In$_2$SbTe$_3$ in No. 164 | HSE06 | calculated bandgap: 0.00 eV
Ni$_2$Ti$_3$Si$_3$Ge in No. 8 | r2SCAN-L | calculated bandgap: 0.00 eV
B2 MnNi, [001] axis strained uniaxially by -2% | HSE06 | calculated bandgap: 0.00 eV [lab value: unstrained MnNi (L1_0, P4/mmm): band gap 0 eV (a metal, no gap)]
Ta$_2$YLaO$_8$ in No. 3, under +1.2% shear between [010] and [001] | r²SCAN | calculated bandgap: 4.45 eV
Au$_5$Mo$_3$ in No. 65 | PBEsol+DMFT | calculated bandgap: 0.00 eV
K$_4$Au$_2$PBi in No. 38, uniaxial strain ∥ [100]: +2%, transverse dimensions constant | HSE06 | calculated bandgap: 1.53 eV
Zn2TiSe4 in I-42m | LDA | calculated bandgap: 0.80 eV
ordered Sn$_{0.6}$Ge$_{0.4}$ in No. 8, under +1.2% shear between [100] and [010] | HSE06 | calculated bandgap: 0.00 eV
CmPd3 in Pm-3m, +3% uniaxial strain along [110], other dimensions held | HSE06 | calculated bandgap: 0.00 eV
C7H6N4Te3 in P-1 | r2SCAN+D4 | calculated bandgap: 1.21 eV
CS$_2$ in No. 64 | HISS | calculated bandgap: 4.63 eV
GaInLi$_2$Se$_2$Te$_2$ in No. 1 | HSE06 | calculated bandgap: 1.15 eV
SnAuSr$_2$ in No. 38 | r²SCAN | calculated bandgap: 0.00 eV
Hg$_2$Mg$_5$Se$_7$ in No. 160, cell parameters taken from Cd$_5$Hg$_2$Se$_7$ | HSE06 | calculated bandgap: 1.30 eV
La5InSe4 in I4/m | SG4 | calculated bandgap: 0.00 eV
AuPtBa$_4$ in No. 12 | HSE06 | calculated bandgap: 0.00 eV